With r2SCAN+rVV10, we obtain for Mg2VS3 in P-3m1 a highest magnetic moment on any atom of 2.40 Bohr magnetons, a net magnetization of 0.11 T and an energy of the lowest non-ferromagnetic order relative to the ferromagnetic state of -165 meV per magnetic atom.